crystal	case	functional	remark	most negative thermodynamically stable charge state [e]
diamond cubic elemental silicon	Ge-vacancy complex	HSE06 hybrid DFT	the host may rearrange around Ge_Si–v_Si(-2); shallow levels aren't counted	-2